First-principles data

With scalar-relativistic Hartree-Fock, we obtain for a free pair of neutral tantalum and bismuth atoms (lowest electronic state found, classical scattering by the repulsive part of the potential, by centre-of-mass energy) (remark: not checked against measurements) a σm at 100 eV of 6.22 Å², a σm at 300 eV of 3.99 Å², a σm at 1000 eV of 2.31 Å² and a σm at 3000 eV of 1.34 Å². Calculations on the point defect Mg_C in C (Fd3̄m, no. 227) (charge +1, spin 3/2, about Td symmetry, nucleus: C with 3 C at 1.49 Å and 1 Mg at 1.87 Å, with the most spin, mean of 4 alike) with DFT-HSE06 yield a ¹³C Fermi contact term a of 21.1 MHz, a dipolar ¹³C hyperfine coupling constant T (A∥ = a_iso + 2T) of 18.8 MHz, a net spin within the atom's Voronoi cell of 0.453 electrons, a s-orbital spin population in the atom's PAW sphere of 0.019 electrons and a p contribution to the site's PAW-sphere spin magnetisation of 0.303 electrons. With DFT-r2SCAN, we obtain for an O atom (bonded to 4 In; 2.68 Å from the defect) at an O vacancy holding one H (charge +1; as H on metal; the missing O was bonded to 1 In and 2 Ga; nearest metals Ga at 1.8 Å, In at 2.0 Å, Ga at 2.7 Å, Ga at 3.0 Å and In at 3.2 Å) in amorphous In-Ga oxide (In:Ga = 1:1) (remark: such values missed their lab check; a learned potential made the glass) a ¹⁷O NMR quadrupolar coupling parameter C_Q of 1.98 MHz and an electric field gradient asymmetry parameter of 0.76. With r2SCAN+rVV10, we obtain for one Cr atom on an ideal, vacancy-free InSe ML membrane (freestanding) (where it lands) a Bader charge on the Cr atom of 0.81 e, a Cr magnetic moment (Hirshfeld) of 3.92 μB, a spin moment of the whole cell (N↑ − N↓) of 4 μB, a minimum Cr–Se separation of 2.44 Å and a minimum Cr–In separation of 2.61 Å. Calculations on breakdown of CHNH already adsorbed on Al/Rh-terminated RhAl(110) into CH* and NH* with rev-vdW-DF2 (remark: this method missed its lab check) yield a transition-state energy relative to the adsorbed reactant of 1.41 eV. Calculations on the etch step (*Si)SiH2(OH) + H(g) → *Si• + SiH3(OH)(g) (H• breaking the last Si-Si back bond) on slab of Si(111) whose top-layer atoms are each capped with one H (1.15 nm² cell) with HSE06-D3(BJ)//r2SCAN+rVV10 with a ωB97M-V cluster correction (remark: not checked against measurements; a state may be no true minimum) yield a reaction energy before product desorption (relative to isolated reactants) of -1.19 eV and a desorption energy of the gas-phase product of 0.28 eV. With DFT-r2SCAN, we obtain for an O atom (bonded to 1 In, 1 Ga and 1 Zn; 3.33 Å from the defect) at an O vacancy (charge 0; the missing O was bonded to 1 In and 2 Zn; nearest metals Zn at 1.6 Å, Zn at 1.7 Å, In at 1.9 Å, Zn at 3.0 Å and Zn at 3.0 Å) in amorphous multicomponent oxide with In, Ga and Zn cations in a mole ratio of 1:3:6 (remark: not checked against measurements; a learned potential made the glass; with the core hole its sign may differ) an initial-state oxygen 1s core-electron binding energy minus its mean value in the film without defects of -0.16 eV and a change in the atom's initial-state O 1s binding energy on introducing the defect of -0.07 eV. Calculations on Co(tmeda)(C2H4) adsorbed on Co(0001) (tmeda: tetramethylethylenediamine) with r2SCAN+rVV10//rev-vdW-DF2 (remark: the same calculation in rev-vdW-DF2 missed its lab check; its magnetic state may differ from rev-vdW-DF2's) yield an energy of formation from Co(s), CH₄(g), NH₃(g) and H₂(g) of 6.72 eV. With r2SCAN-D4//ωB97X-D3(BJ), we obtain for the product complex of the gas-phase silylation Cu(hfac)(vtms) + SiH4 → Cu(SiH3)(vtms) + Hhfac (singlet; Hhfac: hexafluoroacetylacetone (enol), hfac: hexafluoroacetylacetonate, vtms: vinyltrimethylsilane, SiC5H12) (remark: not checked against measurements) a 298 K enthalpy referenced to the isolated reactants of 126.5 kJ/mol. Calculations on the reaction N2* → 2 N* on Mo(110) precovered with 16.9 Si per nm² (1.12 nm² cell) with optB88-vdW//rev-vdW-DF2 (remark: the same calculation in rev-vdW-DF2 missed its lab check on clean surfaces' barriers; the barrier may be too high, as the path starts above the reactants' lowest state; a lower path, on which other bonds change too, may exist; it binds differently on the clean surface) yield a difference in gas-referenced transition-state energy between the covered and clean surfaces (covered − clean) of 2.14 eV. Calculations on an isolated pair of neutral Cd and Tl atoms (lowest electronic state found, spin-unrestricted) with scalar-relativistic r2SCAN yield a net number of unpaired spins at a separation of 0.4 Å of 1, a net number of unpaired spins at a separation of 0.45 Å of 1, a net number of unpaired spins at a separation of 0.5 Å of 1, a net number of unpaired spins at a separation of 0.6 Å of 3, a net number of unpaired spins at a separation of 0.7 Å of 1 and a net number of unpaired spins at a separation of 0.8 Å of 1. Calculations on the reaction O-H* + MoCl5 → O-MoCl4* + HCl at a full inhibitor layer of iodoethane (bound by EtI + H* → C2H5* + HI; 4.5 per nm²) on amorphous Al2O3 with 7.2 OH per nm² (1.11 nm² cell) with rev-vdW-DF2//r2SCAN+rVV10 (remark: not checked against measurements; one patch of a glass that a learned potential made; the slab has a lower form) yield a reaction energy between isolated reactants and isolated products of -0.73 eV. Calculations on an isolated pair of neutral Ge and Kr atoms (lowest electronic state found, relative to the separate atoms) with scalar-relativistic PBE0 (remark: not checked against measurements) yield a potential energy of interaction with the atoms 1.2 Å apart of 62.87 eV, a potential energy of interaction with the atoms 1.3 Å apart of 42.76 eV, a potential energy of interaction with the atoms 1.4 Å apart of 29.11 eV, a potential energy of interaction with the atoms 1.5 Å apart of 19.83 eV, a potential energy of interaction with the atoms 1.6 Å apart of 13.51 eV and a potential energy of interaction with the atoms 1.8 Å apart of 6.265 eV. With harmonic transition-state theory on r2SCAN+rVV10//rev-vdW-DF2, we obtain for the surface reaction CH₃CH(CH₃)NCH(ads) + O(ads) → CH₃CH(CH₃)NC(ads) + OH(ads) on Ni(111) (remark: the same calculation in rev-vdW-DF2 missed its lab check on barriers) a log10 of the site-normalized forward rate constant in s⁻¹ at unit coverages, 200 °C of 1.2, a log10 of the site-normalized forward rate constant in s⁻¹ at unit coverages, 300 °C of 3.4, a log10 of the site-normalized forward rate constant in s⁻¹ at unit coverages, 400 °C of 5.0 and a log10 of the site-normalized backward rate constant in s⁻¹ at unit coverages, 300 °C of 2.0. With optB88-vdW//PBE0-D3(BJ), we obtain for the gas-phase reaction Co(CO)4 → Co(CO)3 + CO (remark: the same calculation in ωB97M-V missed its lab check) a reaction enthalpy at 298 K of 152.9 kJ/mol. Calculations on the B_Ga–P_N center in GaN (charge 0, atom: P with 1 B at 1.96 Å and 3 Ga at 2.23 Å, part of the defect) with DFT-r2SCAN yield a ground-state partial charge on phosphorus from Bader analysis of -1.06 e. Calculations on interstitial H in amorphous In-Ga oxide (In:Ga = 1:5) (180-atom sample no. 7) with DFT-r2SCAN (remark: a learned potential made the glass; not checked against measurements) yield a mean energy over all O sites relative to the most stable form found, charge +1 of 0.85 eV and a site-to-site energy standard deviation over all O sites, charge +1 of 0.34 eV. With ωB97M-V/SMD//B3LYP-D4, we obtain for the cleavage of the Si–N bond by aqueous HF₂⁻ in the Si(CH₃)(NH₂)₂-NHSiH₃ cluster model of SiCN (3 further explicit waters, etchant at 1 mol/L, associative path) (remark: this method missed its lab check) an electronic complexation energy (reactant complex minus separated reactants) of -54.1 kJ/mol, an electronic energy of transition state 1 (silicon–fluorine bond formation) referenced to the infinitely separated reactants of -48.7 kJ/mol, an electronic energy of adduct IM1 with respect to the separated reactants of -103.7 kJ/mol, an electronic energy of the second transition state (2 hydrogen transfers) with respect to the isolated reactants of -20.3 kJ/mol, a ΔE_elec of INT2 (adduct) vs. separated reactants of -25.3 kJ/mol and a third-step (H transfer) transition-state electronic energy relative to the reactants at infinite separation of -21.0 kJ/mol. With r2SCAN+rVV10, we obtain for a shorted capacitor of polar (Pca21) Hf0.5Zr0.5O2 (001) between Ti-ended TiN(111) electrodes (8 cation planes thick, ordered alloy, rock-salt TiN strained to fit the film, abrupt single-domain model, polarization counted from cubic fluorite, polarized from bottom to top, with one O vacancy between cation planes 5 and 6 from the bottom, on a site that is fourfold in the bulk, one per 79 Å², neutral cell) (remark: not checked against measurements; the film became distorted at an interface) a vacancy formation energy E_f (O₂ reference at 0 K, no correction) of 6.46 eV, a Bader electron transfer ΔN (defect → bottom-electrode atoms) of -0.02 and a Bader electron transfer from the defect to the top electrode atoms of 0.00. With r2SCAN+rVV10//rev-vdW-DF2, we obtain for the reaction RuCp2* + O* → Ru(Cp)* + cyclo[CH(O)CHCHCHCH]* on Ru(0001) (remark: the same calculation in rev-vdW-DF2 missed its lab check; the path may rise further; only an estimate, as no saddle converged) a reaction barrier referenced to the separately adsorbed reactants of 1.38 eV. Calculations on the point defect Cl_Si in WSi₂ (I4/mmm, no. 139) with DFT-r2SCAN (remark: not checked against measurements) yield a formation energy above that of the most favorable Cl site, at the W-rich extreme where the formation energy of a native defect falls to zero of 0.00 eV, a formation energy above that of the most favorable Cl site, at the Si-rich extreme where the formation energy of a native defect falls to zero of 2.47 eV and a relative formation energy of Cl (most stable site = 0) at chemical potentials midway between the two limits of 0.00 eV. With DFT-r2SCAN, we obtain for the point defect Hᵢ in HfSiO₄ (I4₁/amd, no. 141) (in the lowest form on its migration path) (remark: not checked against measurements) a relaxation volume of the defect with charge +1, electron chemical potential at the VBM of 1.8 Å³ and a relaxation volume in charge state +1 with the Fermi level at the conduction band minimum of 5.8 Å³. With one-shot HSE06 on r2SCAN+rVV10 orbitals and geometries, we obtain for a free-standing TiO₂(101) thin film (rutile, P42/mnm, 4 cation layers) (bare) (remark: this method missed its lab check; the k-mesh can miss a band edge) an ionisation potential from the bulk valence band maximum averaged over the two faces of 7.57 eV. Calculations on an inhibitor layer of benzoic acid (bound by PhCOOH → C7H5O2* + ½ H2) on bare W(110) surface (1.48 nm² cell) with optB88-vdW//r2SCAN+rVV10 (remark: r2SCAN+rVV10 missed its lab check on layers' densities and losses) yield an incremental reaction energy per molecule from 0 to 0.7 molecules per nm² of -3.66 eV, an incremental reaction energy per molecule from 0.7 to 1.3 molecules per nm² of -3.98 eV, an incremental reaction energy per molecule from 1.3 to 2 molecules per nm² of -4.06 eV and an incremental reaction energy per molecule from 2 to 2.7 molecules per nm² of -1.20 eV.